r2SCAN+rVV10 predicts that F-43m ScAuSn(110) on Pa-3 PtP2(110) has a work of separation of 2.38 J/m^2, a shortest film–substrate distance of 2.42 Å and a dipole potential step across the interface of -0.95 eV.

HSE06 + SOC predicts that an InAlN (In fraction 0.0625)/AlGaN (Al fraction 0.1875) heterostructure, (0001) orientation, at the in-plane lattice constant of AlN has a conduction-band edge of the second layer above that of the first layer of -0.732 eV, a calculated bandgap of the first layer of 4.974 eV and a calculated bandgap of the second layer of 3.693 eV.

r2SCAN with HSE06 band edges predicts that a film of LaIr$_{2}$ on AlGaN$_{2}$ (000$\bar{1}$) (remark: this method failed its lab check) has a φ$_{Bn}$ of 1.72 eV and a φ$_{Bp}$ of 2.46 eV.

HSE gives O-for-N substitution at the Pt/GaN interface, Pt(311) on GaN(10$\bar{1}$0) (sheet concentration of 2.02×10¹⁴ atoms/cm²) (remark: a lone dopant may differ; an idealized interface; the same calculation in r2SCAN failed its lab check on Si and Ge) a relative energy (N site in bulk-like GaN vs. main interface site) of 1.89 eV, an E(N site, GaN atomic layer 3) − E(main interface site) of 0.51 eV and an energy for N-site substitution in the second GaN atomic layer with respect to the main interfacial site of 0.00 eV.

r2SCAN+rVV10 gives Cmcm LaRh(010) on Pm-3m ScPt3(100) a work of separation of 3.39 J/m^2, a shortest film–substrate distance of 2.98 Å and an interfacial contact potential of -2.42 eV.

r2SCAN+rVV10 predicts that a Pm$\bar{3}$m TmAu (100)/C2/m As$_{2}$Te$_{3}$ (201) stack has a shortest film–substrate distance of 2.73 Å and a dipole potential step across the interface of -1.21 eV.

r2SCAN with HSE06 band edges predicts that ScB12 on AlP(110) (remark: this method failed its lab check) has a φ$_{Bn}$ of 0.32 eV and a φ$_{Bp}$ of 1.94 eV.

r2SCAN with HSE06 band edges gives the crystalline Mo$_{3}$W/Al$_{2}$O$_{3}$ interface, interfacial oxygen 2 nm⁻² (remark: a learned potential made the glass; doubtful) a φ$_{Bp}$ of 3.859 eV.

r²SCAN predicts that a film of Au on GaN (000$\bar{1}$) has an interfacial energy γ of 1.03 J/m^2.

r2SCAN+rVV10 gives Pa-3 PdAs2(100) on C2/m Ga2O3(100) a shortest film–substrate distance of 1.98 Å and a dipole potential step across the interface of 0.60 eV.

r2SCAN+rVV10 with HSE06 band edges gives Cmcm Al2TiO5(010) on F-43m GaSb(110) a valence-band edge of the film above that of the substrate of -4.13 eV and a conduction-band edge of the film above that of the substrate of -0.02 eV.

r2SCAN+rVV10 gives a Pm$\bar{3}$m Pd$_{3}$Sn (100)/I$\bar{4}$2m Cu$_{2}$WS$_{4}$ (001) stack (remark: this method failed a lab check: work of separation) a work of separation of 1.55 J/m^2.

r2SCAN+rVV10 predicts that a P6$_{3}$/mmc Cd (10$\bar{1}$0)/P6$_{3}$mc ZnO (10$\bar{1}$0) stack (remark: this method failed a lab check: work of separation) has a work of separation of 1.23 J/m^2.

r²SCAN gives crystalline W3AlN4 on amorphous Al2O3 (remark: a learned potential made the glass; this method failed its lab check) an effective work function of 4.007 eV.

a dielectric-dependent hybrid + SOC gives a β-AlIn$_{0.25}$Ga$_{0.75}$O$_{3}$/β-Ga$_{2}$O$_{3}$ heterostructure, (001) orientation, at the in-plane lattice constant of β-Al$_{0.5}$Ga$_{1.5}$O$_{3}$ (remark: this method failed a lab check: barrier for holes) a valence-band edge of the first layer above that of the second layer of -0.120 eV.

r2SCAN+rVV10 with HSE06 band edges predicts that a vertical MoS$_{2}$/ZrNBr heterostructure of monolayers has a conduction-band edge of the top layer above that of the bottom layer of 0.258 eV.

r2SCAN+rVV10 gives P4/mmm CoPt(100) on P21/m HfSe3(001) a shortest film–substrate distance of 2.46 Å and a dipole potential step across the interface of -0.25 eV.

dielectric-dependent PBE0 predicts that a film of Al$_{0.6}$Sc$_{0.4}$O$_{1.5}$ on InGaAs$_{2}$ (remark: a learned potential made the glass; this method failed its lab check) has a calculated energy gap of the insulator of 6.516 eV.

r2SCAN+rVV10 gives Pbcn Mo2C(010) on P21 Te2O5(001) (remark: this method failed a lab check: work of separation) a work of separation of 2.55 J/m^2.

r2SCAN+rVV10 with HSE06 band edges gives a film of Fm$\bar{3}$m VN (100) on I4/mmm Sr$_{2}$TiO$_{4}$ (001) (remark: this method failed a lab check: a barrier's change between two metals on one substrate) a φ$_{Bn}$ of 0.24 eV and a φ$_{Bp}$ of 3.29 eV.

r2SCAN+rVV10 predicts that a Cmc2$_{1}$ MoP$_{2}$ (010)/C2/m GaTe (20$\bar{1}$) stack (remark: this method failed a lab check: work of separation) has a work of separation of 0.25 J/m^2.

r2SCAN+rVV10 with HSE06 band edges gives the P$\bar{4}$m2 InGaAs$_{2}$ (100) [zincblende (110)]/Pnma SnSe (100) interface a valence-band edge of the film above that of the substrate of 0.33 eV and a conduction-band edge of the film above that of the substrate of -0.10 eV.

r2SCAN+rVV10 with HSE06 band edges gives a film of P4$_{2}$/mnm RuO$_{2}$ (100) on Pnnm InS (100) (remark: this method failed a lab check: a barrier's change between two metals on one substrate) a φ$_{Bn}$ of 0.30 eV and a φ$_{Bp}$ of 1.58 eV.

r²SCAN predicts that La3In on 3C-SiC(110) has an interfacial energy γ of 1.21 J/m^2.

r2SCAN+rVV10 with HSE06 band edges predicts that Cmcm TiSi2(010) on Fd-3m MgAl2O4(100) (remark: this method failed a lab check: a barrier's change between two metals on one substrate) has a φ$_{Bn}$ of 2.53 eV and a φ$_{Bp}$ of 4.74 eV.

r2SCAN+rVV10 gives ZrS$_{3}$ monolayer on a TiSe$_{2}$ electrode an ideal work of separation (unrelaxed) of 0.271 J/m^2, a vertical separation d$_{z}$ at the interface of 3.353 Å, a work function Φ of the contact of 5.495 eV and a vacuum level with the sheet relative to that without it of -0.102 eV.

r2SCAN+rVV10 with HSE06 band edges gives the R$\bar{3}$c Al$_{2}$O$_{3}$ (0001)/R$\bar{3}$m Tl$_{2}$O (0001) interface a valence-band edge of the film above that of the substrate of -2.20 eV and a conduction-band edge of the film above that of the substrate of 5.03 eV.

r2SCAN+rVV10 gives the TiN (001)/molybdenum disilicide-structured WSi$_{2}$ (101) interface a work of separation of 1.89 J/m^2, an effective work of adhesion min(W$_{sep}$, 2γ_metal) of 1.89 J/m^2, a contact angle of 87 ° and a film–substrate separation of 1.93 Å.

r2SCAN+rVV10 with HSE06 band edges predicts that R-3m Ba3Nb2O8(0001) on C2/m MnPS3(001) has a valence-band edge of the film above that of the substrate of 0.89 eV and a conduction-band edge of the film above that of the substrate of 4.10 eV.

r2SCAN+rVV10 gives P-62m CaP(10-10) on Fm-3m ThO2(110) a work of separation of 1.23 J/m^2, a shortest film–substrate distance of 2.30 Å and a dipole potential step across the interface of 1.23 eV.

r2SCAN+rVV10 predicts that a P6/mmm YSi$_{2}$ (11$\bar{2}$0)/Pm$\bar{3}$m NiAl (110) stack has a work of separation of 2.17 J/m^2, a shortest film–substrate distance of 2.24 Å and an interfacial contact potential of -1.11 eV.

r²SCAN gives amorphous Hf0.7B0.3O1.85 on GaP (remark: a learned potential made the glass; this method failed its lab check) a gate dielectric density of 7.058 g/cm^3 and a high-frequency dielectric constant of the insulator of 3.530.